Simulation summary

Q: What does HSE12 give for Fe₆UGe₆ in P6/mmm?
A: The computed electronic band gap is 0.00 eV.

Task: estimate the DFT-r2SCAN result for Pb₃HgSe₂Te₂ in R3m.
Answer: computed electronic band gap 0.59 eV

Q: What does HISS give for MnCuCo4Sn2 in P4/mmm (-0.75% biaxial strain in the (001) plane) (remark: doubtful: it relaxed to a cell whose proportions differ from the given one's by over 8%)?
A: The computed electronic band gap is 0.00 eV.

Task: estimate the GLLB-SC result for ordered Bi₂S₀.₅Te₂.₅ in Cm (strained +1.5% in shear between [010] and [001]).
Answer: computed electronic band gap 0.99 eV

Q: What does DFT-HSE06 give for AuAg₂Sb₄ in C2/m ((001) in-plane biaxial strain of +1%, no out-of-plane cell relaxation)?
A: The computed electronic band gap is 0.00 eV.

Q: What does TM give for CuRh₈ in I4/mmm?
A: The computed electronic band gap is 0.00 eV.

Q: What does TASK give for Fe4GaAl5 in P4/mmm (spins alternating (110) planes)?
A: The computed electronic band gap is 0.00 eV.

Q: What does r²SCAN+D3(BJ) give for CdAg₂SiS₂Se₂ in C2 (+0.8% uniaxial strain parallel to [010])?
A: The computed electronic band gap is 1.06 eV.

Q: What does HSE06+D3(BJ) give for Hf3S2Se2Te2 in P3m1?
A: The computed electronic band gap is 0.00 eV.

Q: What does DFT-r2SCAN give for ordered Cd₀.₂Hg₀.₈Se₀.₆S₀.₂Te₀.₂ in C222₁ (under biaxial strain of -1% in the (010) plane)?
A: The computed electronic band gap is 0.00 eV.

Q: What does r²SCAN+D4+SOC give for C₁₀H₁₀O₄Te₂ in P-1?
A: The computed electronic band gap is 2.73 eV.

Task: estimate the HISS result for LuY₂Mg₃N₃O₃ in C2/m.
Answer: computed electronic band gap 2.76 eV